cyclo-C(CHCH2)CHCHCHCH adsorbed on Ir(211) was studied in rev-vdW-DF2, where its shortest C–Ir bond length between adsorbate and surface equals 2.15 Å and its longest C-C bond length in the adsorbate equals 1.50 Å. Al/Ir-terminated IrAl(110) with adsorbed CH3 was studied in rev-vdW-DF2, where its shortest C–Ir bond length between adsorbate and surface equals 2.18 Å and its C-H bond length of the adsorbed species equals 1.10 Å.